Calculated properties

| Formula | Space group | Theory | ⟨d⟩ from the Ra site to its 5 NNs [Å] |
|---|---|---|---|
| Ra2SrWO6 | C2/m | r2SCAN | 2.923 |